HSE06 on r²SCAN geometries predicts that a Ga atom (with a share of the trapped electrons; neighbours O at 1.93, 1.96 and 2.01 Å; nearest metal Zn at 2.57 Å; 1.7 Å from the defect) at an O vacancy holding one H (charge -1; as H on metal; the missing O was bonded to 1 Ga and 3 Zn; nearest metals Zn at 1.3 Å, Ga at 1.7 Å, Zn at 2.0 Å, Zn at 2.1 Å and Zn at 3.2 Å) in a-Ga-Zn-O (cation ratio Ga:Zn = 1:2) (remark: such values missed their lab check; a learned potential made the glass; it may ionize in a larger cell; metals trap two of the electrons, and in HSE06 such forms are almost never as stable as charge +1) has a C_Q (e²qQ/h) of ⁷¹Ga of -29.6 MHz and an asymmetry parameter of the nuclear quadrupole interaction of 0.40.
r²SCAN predicts that a Ga atom (bonded to 4 O at 1.83 to 1.93 Å) (the lower in coupling of 2 such) in In-Ga-Zn oxide (amorphous, 2:3:1 metal atomic ratio) (defect-free, quenched sample 4) (remark: such values missed their lab check; a learned potential made the glass; the sign means little, as η is near 1) has a C_Q (e²qQ/h) of ⁷¹Ga of 14.8 MHz and an asymmetry parameter of the nuclear quadrupole interaction of 0.99.
LAK on r²SCAN geometries gives a Ga atom (bonded to 4 O; 3.95 Å from the defect) (the higher in coupling of 2 such) at interstitial H (charge -1; as a hydroxyl; nearest metals Ga at 2.5 Å, In at 2.7 Å, Ga at 3.1 Å, In at 3.2 Å and Ga at 3.2 Å) in amorphous In-Ga oxide (In:Ga = 1:2) (remark: such values missed their lab check; a learned potential made the glass; the structure isn't a minimum in HSE06; metals trap two of the electrons, and in HSE06 such forms are almost never as stable as charge +1; includes a lasting rearrangement of the glass) a C_Q (e²qQ/h) of ⁷¹Ga of 18.5 MHz.
HSE06 on r²SCAN geometries predicts that a Ga atom (bonded to 4 O; 3.54 Å from the defect) at interstitial H (charge -1; as H on metal; nearest metals Zn at 1.6 Å, Zn at 2.2 Å, Zn at 2.4 Å, Zn at 2.8 Å and Ga at 2.8 Å) in a-Ga-Zn-O (cation ratio Ga:Zn = 1:1) (remark: such values missed their lab check; a learned potential made the glass; usually not the lowest form at this charge; includes a lasting rearrangement of the glass) has a C_Q (e²qQ/h) of ⁷¹Ga of 26.3 MHz.
r²SCAN predicts that a Ga atom (with a share of the trapped electrons; neighbours O at 1.88, 1.90 and 2.03 Å; nearest metal Zn at 2.47 Å; 1.57 Å from the defect) at an O vacancy with one H 3.9 Å away (charge -1; as H on metal; the missing O was bonded to 1 Ga and 3 Zn; the metals nearest to the vacant site are Ga at 1.6 Å, Zn at 1.6 Å, Ga at 2.0 Å, Ga at 3.2 Å and Ga at 3.3 Å) in amorphous In-Ga-Zn oxide (In:Ga:Zn = 1:3:2) (remark: such values missed their lab check; a learned potential made the glass; it may ionize in a larger cell; metals trap two of the electrons, and in HSE06 such forms are almost never as stable as charge +1; the sign means little, as η is near 1) has a C_Q (e²qQ/h) of ⁷¹Ga of -21.5 MHz and an asymmetry parameter of the nuclear quadrupole interaction of 0.91.
HSE06 on r²SCAN geometries predicts that a Ga atom (bonded to 4 O; 2.63 Å from the defect) at an O vacancy with one H 3.2 Å away (charge -1; as H on metal; the missing O was bonded to 1 In and 2 Ga; the metals nearest to the vacant site are In at 1.7 Å, Ga at 1.7 Å, Ga at 2.2 Å, Ga at 2.6 Å and Ga at 3.5 Å) in amorphous In-Ga oxide (In:Ga = 1:1) (remark: such values missed their lab check; a learned potential made the glass; metals trap two of the electrons, and in HSE06 such forms are almost never as stable as charge +1; includes a lasting rearrangement of the glass) has a C_Q (e²qQ/h) of ⁷¹Ga of -15.7 MHz.
r²SCAN gives a Ga atom (bonded to 4 O; 3.63 Å from the defect) at interstitial H (charge -1; as H on metal; nearest metals Zn at 1.7 Å, In at 1.9 Å, Zn at 2.5 Å, Ga at 2.9 Å and In at 3.2 Å) in In-Ga-Zn oxide (amorphous, 5:1:3 metal atomic ratio) (remark: such values missed their lab check; a learned potential made the glass; usually not the lowest form at this charge) a C_Q (e²qQ/h) of ⁷¹Ga of 13.9 MHz and an asymmetry parameter of the nuclear quadrupole interaction of 0.69.
r²SCAN predicts that a Ga atom (bonded to 4 O; 3.64 Å from the defect) at interstitial H (charge +1; as a hydroxyl; nearest metals Zn at 2.3 Å, Zn at 2.4 Å, Zn at 2.5 Å, Zn at 2.6 Å and In at 2.8 Å) in In-Ga-Zn oxide (amorphous, 1:3:6 metal atomic ratio) (remark: such values missed their lab check; a learned potential made the glass; includes a lasting rearrangement of the glass) has a C_Q (e²qQ/h) of ⁷¹Ga of 18.4 MHz and an asymmetry parameter of the nuclear quadrupole interaction of 0.75.
r²SCAN gives a Ga atom (neighbours O at 1.90, 1.93, 1.94 and 1.99 Å; H at 1.67 Å; nearest metal Ga at 2.94 Å; 1.67 Å from the defect) at an O vacancy holding two H (charge 0; as two H on metals; the missing O was bonded to 3 Ga; nearest metals Ga at 2.0 Å, Ga at 2.1 Å, Ga at 2.5 Å, Ga at 3.4 Å and In at 3.5 Å) in a-In-Ga-O (cation ratio In:Ga = 1:5) (remark: such values missed their lab check; a learned potential made the glass) a C_Q (e²qQ/h) of ⁷¹Ga of 15.2 MHz and an asymmetry parameter of the nuclear quadrupole interaction of 0.29.
r²SCAN gives a Ga atom (bonded to 5 O; to 4 O without the defect; 3.41 Å from the defect) at interstitial H (charge -1; as a hydroxyl; nearest metals Zn at 2.4 Å, Ga at 2.5 Å, Ga at 2.5 Å, Ga at 2.6 Å and Zn at 3.3 Å) in In-Ga-Zn oxide (amorphous, 2:1:3 metal atomic ratio) (remark: such values missed their lab check; a learned potential made the glass; metals trap two of the electrons, and in HSE06 such forms are almost never as stable as charge +1; includes a lasting rearrangement of the glass) a C_Q (e²qQ/h) of ⁷¹Ga of 15.8 MHz and an asymmetry parameter of the nuclear quadrupole interaction of 0.50.
r²SCAN predicts that a Ga atom (bonded to 4 O; 2.92 Å from the defect) at an O vacancy (charge +2; the missing O was bonded to 1 In, 1 Ga and 1 Zn; nearest metals Ga at 2.4 Å, Zn at 2.6 Å, In at 2.6 Å, Ga at 2.8 Å and Ga at 2.9 Å) in In-Ga-Zn oxide (amorphous, 1:4:1 metal atomic ratio) (remark: such values missed their lab check; a learned potential made the glass) has a C_Q (e²qQ/h) of ⁷¹Ga of -24.8 MHz and an asymmetry parameter of the nuclear quadrupole interaction of 0.81.
HSE06 on r²SCAN geometries gives a Ga atom (bonded to 5 O at 1.87 to 2.15 Å) in amorphous In-Ga-Zn oxide (In:Ga:Zn = 1:1:4) (defect-free, quenched sample 6) (remark: such values missed their lab check; a learned potential made the glass) a C_Q (e²qQ/h) of ⁷¹Ga of 12.1 MHz.
r²SCAN predicts that a Ga atom (bonded to 4 O at 1.82 to 1.91 Å) in amorphous Ga-Zn oxide (Ga:Zn = 2:1) (defect-free, quenched sample 3) (remark: such values missed their lab check; a learned potential made the glass) has a C_Q (e²qQ/h) of ⁷¹Ga of 23.9 MHz and an asymmetry parameter of the nuclear quadrupole interaction of 0.71.
r²SCAN predicts that a Ga atom (with a share of the trapped electrons; neighbours O at 1.89, 1.95, 2.01 and 2.06 Å; nearest metal Ga at 2.48 Å; 1.63 Å from the defect) at an O vacancy with one H 2.9 Å away (charge -1; as H on metal; the missing O was bonded to 3 Ga; the metals nearest to the vacant site are Ga at 1.6 Å, Ga at 1.6 Å, Ga at 2.1 Å, Ga at 3.4 Å and Ga at 3.4 Å) in a-Ga-Zn-O (cation ratio Ga:Zn = 5:1) (remark: such values missed their lab check; a learned potential made the glass; metals trap two of the electrons) has a C_Q (e²qQ/h) of ⁷¹Ga of 19.8 MHz and an asymmetry parameter of the nuclear quadrupole interaction of 0.71.
r²SCAN predicts that a Ga atom (bonded to 4 O; to 5 O without the defect; 3.52 Å from the defect) at interstitial H (charge -1; as a hydroxyl; nearest metals In at 2.7 Å, In at 2.9 Å, Ga at 3.1 Å, Ga at 3.2 Å and In at 3.2 Å) in In-Ga-Zn oxide (amorphous, 1:2:1 metal atomic ratio) (remark: such values missed their lab check; a learned potential made the glass; metals trap two of the electrons, and in HSE06 such forms are almost never as stable as charge +1; includes a lasting rearrangement of the glass) has a C_Q (e²qQ/h) of ⁷¹Ga of 10.8 MHz and an asymmetry parameter of the nuclear quadrupole interaction of 0.87.
HSE06 on r²SCAN geometries predicts that a Ga atom (bonded to 5 O; to 4 O without the defect; 2.55 Å from the defect) at interstitial H (charge -1; as a hydroxyl; nearest metals Ga at 2.3 Å, Ga at 2.5 Å, Ga at 2.6 Å, Zn at 2.6 Å and In at 2.6 Å) in In-Ga-Zn oxide (amorphous, 2:1:2 metal atomic ratio) (remark: such values missed their lab check; a learned potential made the glass; metals trap two of the electrons, and in HSE06 such forms are almost never as stable as charge +1; includes a lasting rearrangement of the glass) has a C_Q (e²qQ/h) of ⁷¹Ga of 19.2 MHz.
HSE06 on r²SCAN geometries predicts that a Ga atom (bonded to 4 O; 3.94 Å from the defect) at an O vacancy with one H 2.3 Å away (charge -1; as H on metal; the missing O was bonded to 3 In and 1 Ga; the metals nearest to the vacant site are In at 1.9 Å, In at 1.9 Å, Ga at 2.1 Å, In at 2.6 Å and Ga at 3.6 Å) in non-crystalline InGaZnO4 (remark: such values missed their lab check; a learned potential made the glass; it may ionize in a larger cell; metals trap two of the electrons, and in HSE06 such forms are almost never as stable as charge +1) has a C_Q (e²qQ/h) of ⁷¹Ga of -16.5 MHz.
HSE06 on r²SCAN geometries predicts that a Ga atom (neighbours O at 1.82, 1.84 and 1.90 Å; H at 1.57 Å; nearest metal In at 3.04 Å; 1.57 Å from the defect) at an O vacancy holding one H (charge +1; as H on metal; the missing O was bonded to 2 In and 2 Ga; nearest metals In at 1.9 Å, Ga at 2.0 Å, In at 2.1 Å, Ga at 2.9 Å and Ga at 3.6 Å) in amorphous In-Ga oxide (In:Ga = 2:1) (remark: such values missed their lab check; a learned potential made the glass; includes a lasting rearrangement of the glass) has a C_Q (e²qQ/h) of ⁷¹Ga of 19.3 MHz and an asymmetry parameter of the nuclear quadrupole interaction of 0.32.
LAK on r²SCAN geometries predicts that a Ga atom (with a share of the trapped electrons; neighbours O at 1.88, 1.89 and 1.90 Å; nearest metal In at 2.73 Å; 1.61 Å from the defect) at an O vacancy (charge 0; the missing O was bonded to 2 In and 1 Ga; nearest metals Ga at 1.6 Å, In at 1.8 Å, In at 2.5 Å, In at 3.3 Å and In at 3.5 Å) in amorphous In-Ga-Zn oxide (In:Ga:Zn = 4:1:1) (remark: such values missed their lab check; a learned potential made the glass) has a C_Q (e²qQ/h) of ⁷¹Ga of 10.6 MHz and an asymmetry parameter of the nuclear quadrupole interaction of 0.65.
HSE06 on r²SCAN geometries predicts that a Ga atom (neighbours O at 1.86, 1.88, 1.90, 2.00 and 2.15 Å; nearest metal Ga at 2.96 Å; 2.19 Å from the defect) at an O vacancy (charge +2; the missing O was bonded to 3 In and 1 Ga; nearest metals In at 2.0 Å, In at 2.0 Å, Ga at 2.2 Å, In at 2.6 Å and Ga at 3.7 Å) in a-In-Ga-O (cation ratio In:Ga = 3:1) (remark: such values missed their lab check; a learned potential made the glass; the sign means little, as η is near 1) has a C_Q (e²qQ/h) of ⁷¹Ga of 13.7 MHz and an asymmetry parameter of the nuclear quadrupole interaction of 0.97.
HSE06 on r²SCAN geometries predicts that a Ga atom (bonded to 4 O; 3.76 Å from the defect) at interstitial H (charge +1; as a hydroxyl; nearest metals Zn at 2.3 Å, Zn at 2.4 Å, Zn at 2.4 Å, Ga at 2.6 Å and Zn at 3.1 Å) in a-Ga-Zn-O (cation ratio Ga:Zn = 1:5) (remark: such values missed their lab check; a learned potential made the glass; includes a lasting rearrangement of the glass) has a C_Q (e²qQ/h) of ⁷¹Ga of 20.5 MHz.
HSE06 on r²SCAN geometries gives a Ga atom (bonded to 4 O at 1.84 to 1.87 Å) in non-crystalline Ga2O3 (defect-free, quenched sample 7) (remark: such values missed their lab check; a learned potential made the glass) a C_Q (e²qQ/h) of ⁷¹Ga of -11.4 MHz.
LAK on r²SCAN geometries gives a Ga atom (neighbours O at 1.83, 1.86 and 1.88 Å; H at 1.61 Å; nearest metal Ga at 3.05 Å; 1.61 Å from the defect) at an O vacancy holding two H (charge 0; as two H on metals; the missing O was bonded to 1 Ga and 2 Zn; nearest metals Ga at 1.9 Å, Zn at 1.9 Å, Zn at 2.1 Å, Zn at 3.1 Å and Ga at 3.3 Å) in In-Ga-Zn oxide (amorphous, 1:1:2 metal atomic ratio) (remark: such values missed their lab check; a learned potential made the glass) a C_Q (e²qQ/h) of ⁷¹Ga of -18.9 MHz and an asymmetry parameter of the nuclear quadrupole interaction of 0.53.